α-quartz SiO2 in P3221, interstitial H, in its lowest form at each charge
functional: hybrid DFT (HSE06)
remark: not checked against measurements
change in formation energy at a hydrostatic volume change of -1.5% (charge -1, Fermi level at the valence band top): 57 meV
change in formation energy at a hydrostatic volume change of +1.5% (charge -1, Fermi level at the valence band top): -62 meV
change in formation energy at -2% biaxial strain in the (001) plane (charge -1, Fermi level at the valence band top): 125 meV
change in formation energy at -1% strain under uniaxial stress along [100] in the most favourable orientation (charge -1, Fermi level at the valence band top): 10 meV
change in formation energy at +1% strain under uniaxial stress along [100] in the most favourable orientation (charge -1, Fermi level at the valence band top): -91 meV

orthorhombic HfO2 in Pca2_1, Ti_{Hf}-C_{O}, most stable geometry for each charge state
functional: hybrid DFT (HSE06)
remark: the pair may not be bound; the supercell may bias an open shell's anisotropy; not checked against measurements
change in formation energy at a hydrostatic volume change of -1.5% (charge -3, Fermi level at the valence band top): 231 meV
change in formation energy at a hydrostatic volume change of +1.5% (charge -3, Fermi level at the valence band top): -221 meV
change in formation energy at -2% biaxial strain in the (001) plane (charge -3, Fermi level at the valence band top): 264 meV
change in formation energy at +2% biaxial strain in the (001) plane (charge -3, Fermi level at the valence band top): -358 meV
change in formation energy at -1% strain under uniaxial stress along [100] (charge -3, Fermi level at the valence band top): 2 meV
change in formation energy at +1% strain under uniaxial stress along [100] (charge -3, Fermi level at the valence band top): -9 meV

diamond cubic Si in Fd-3m, Cd on Si's site, in its lowest form at each charge
functional: hybrid DFT (HSE06)
change in formation energy at a hydrostatic volume change of -1.5% (charge -2, Fermi level at the valence band top): 90 meV
change in formation energy at a hydrostatic volume change of +1.5% (charge -2, Fermi level at the valence band top): -91 meV
change in formation energy at -2% biaxial strain in the (001) plane in the most favourable orientation (charge -2, Fermi level at the valence band top): -54 meV
change in formation energy at +2% biaxial strain in the (001) plane in the most favourable orientation (charge -2, Fermi level at the valence band top): -502 meV
change in formation energy at -1% strain under uniaxial stress along [110] in the most favourable orientation (charge -2, Fermi level at the valence band top): -114 meV
change in formation energy at +1% strain under uniaxial stress along [110] in the most favourable orientation (charge -2, Fermi level at the valence band top): -116 meV

alpha-GaN, F_{N}-B_{Ga}, most stable geometry for each charge state
functional: hybrid DFT (HSE06)
remark: not checked against measurements
change in formation energy at a hydrostatic volume change of -1.5% (charge +2, Fermi level at the valence band top): -80 meV
change in formation energy at a hydrostatic volume change of +1.5% (charge +2, Fermi level at the valence band top): 71 meV
change in formation energy at -2% biaxial strain in the (001) plane (charge +2, Fermi level at the valence band top): 45 meV
change in formation energy at +2% biaxial strain in the (001) plane (charge +2, Fermi level at the valence band top): 160 meV
change in formation energy at -1% strain under uniaxial stress along [100] in the most favourable orientation (charge +2, Fermi level at the valence band top): 11 meV
change in formation energy at +1% strain under uniaxial stress along [100] in the most favourable orientation (charge +2, Fermi level at the valence band top): 18 meV

zinc blende InP, H_{i}-N_{P}, most stable geometry for each charge state
functional: hybrid DFT (HSE06)
change in formation energy at a hydrostatic volume change of -1.5% (charge 0): -43 meV
change in formation energy at -2% biaxial strain in the (001) plane in the most favourable orientation (charge 0): -71 meV
change in formation energy at -1% strain under uniaxial stress along [110] in the most favourable orientation (charge 0): -49 meV
change in formation energy at +1% strain under uniaxial stress along [110] in the most favourable orientation (charge 0): -26 meV

cubic Y2O3 in Ia-3, Ge_{Y} center, most stable geometry for each charge state
functional: hybrid DFT (HSE06)
remark: not checked against measurements
change in formation energy at a hydrostatic volume change of -1.5% (charge -1, Fermi level at the valence band top): 78 meV
change in formation energy at a hydrostatic volume change of +1.5% (charge -1, Fermi level at the valence band top): -87 meV
change in formation energy at -2% biaxial strain in the (001) plane in the most favourable orientation (charge -1, Fermi level at the valence band top): -6 meV
change in formation energy at +2% biaxial strain in the (001) plane in the most favourable orientation (charge -1, Fermi level at the valence band top): -247 meV
change in formation energy at -1% strain under uniaxial stress along [110] in the most favourable orientation (charge -1, Fermi level at the valence band top): -17 meV
change in formation energy at +1% strain under uniaxial stress along [110] in the most favourable orientation (charge -1, Fermi level at the valence band top): -51 meV

bcc Ta, Zn_{Ta} center
functional: DFT (PBEsol)
remark: this method missed its lab check
change in formation energy at a hydrostatic volume change of -1.5%: -65 meV
change in formation energy at a hydrostatic volume change of +1.5%: 58 meV
change in formation energy at -2% biaxial strain in the (110) plane: -116 meV
change in formation energy at +2% biaxial strain in the (110) plane: 44 meV
change in formation energy at -1% strain under uniaxial stress along [100]: -16 meV
change in formation energy at +1% strain under uniaxial stress along [100]: 6 meV

4H-SiC in P63mc, O on C's site next to P on Si's site, in its lowest form at each charge
functional: hybrid DFT (HSE06)
remark: not checked against measurements
change in formation energy at a hydrostatic volume change of -1.5% (charge +1, Fermi level at the valence band top): 12 meV
change in formation energy at a hydrostatic volume change of +1.5% (charge +1, Fermi level at the valence band top): -13 meV
change in formation energy at -2% biaxial strain in the (001) plane (charge +1, Fermi level at the valence band top): 201 meV
change in formation energy at +2% biaxial strain in the (001) plane (charge +1, Fermi level at the valence band top): -97 meV
change in formation energy at -1% strain under uniaxial stress along [100] in the most favourable orientation (charge +1, Fermi level at the valence band top): -15 meV
change in formation energy at +1% strain under uniaxial stress along [100] in the most favourable orientation (charge +1, Fermi level at the valence band top): -60 meV